{"formula": "In2AlAs3", "sg": "C2", "case": "(100) surface, 18.9 Å film", "xc": "SOGGA", "remark": "doubtful: it includes the strain energy of another functional's geometry", "surface energy [J/m2]": 0.7}